Simulation summary

We ran GGA-PBEsol on Sc<sub>9</sub>NiPd<sub>2</sub> (Immm) and found that its longitudinal speed of sound in a polycrystal is 5.243 km/s, its transverse speed of sound in a polycrystal is 2.989 km/s and its elastic Debye temperature is 364.6 K.
We ran PET-OMAD-S (machine-learned potential) on Mg<sub>3</sub>Sr (Fm-3m) and found that its longitudinal speed of sound in a polycrystal is 4.271 km/s, its transverse speed of sound in a polycrystal is 2.290 km/s and its elastic Debye temperature is 252.3 K.
We ran PET-MAD-S 1.6 (machine-learned potential) on Cd<sub>3</sub>Te<sub>2</sub>Cl<sub>2</sub> (I2<sub>1</sub>3) and found that its longitudinal speed of sound in a polycrystal is 2.101 km/s, its transverse speed of sound in a polycrystal is 1.149 km/s and its elastic Debye temperature is 123.1 K.
We ran BEEF-vdW on GaAl3P3Sb (Amm2) and found that its longitudinal speed of sound in a polycrystal is 6.216 km/s, its transverse speed of sound in a polycrystal is 3.596 km/s and its elastic Debye temperature is 417.8 K.
We ran GGA-PBEsol on Ta<sub>3</sub>NbCr<sub>8</sub> (P-4m2) and found that its longitudinal speed of sound in a polycrystal is 5.814 km/s, its transverse speed of sound in a polycrystal is 2.736 km/s and its elastic Debye temperature is 385.4 K.
We ran PET-OMat-S (machine-learned potential) on B<sub>6</sub>As<sub>3</sub>PSb<sub>2</sub> (P1) and found that its longitudinal speed of sound in a polycrystal is 6.967 km/s, its transverse speed of sound in a polycrystal is 4.429 km/s and its elastic Debye temperature is 588.9 K.
When NiRh<sub>3</sub>Zr<sub>8</sub> (P422) is calculated with GGA-PBEsol, the longitudinal speed of sound in a polycrystal is 4.506 km/s, the transverse speed of sound in a polycrystal is 1.562 km/s and the elastic Debye temperature is 198.8 K.
We ran PET-OMat-S (machine-learned potential) on LiScAuAl (F-43m) and found that its longitudinal speed of sound in a polycrystal is 4.883 km/s, its transverse speed of sound in a polycrystal is 2.805 km/s and its elastic Debye temperature is 363.1 K.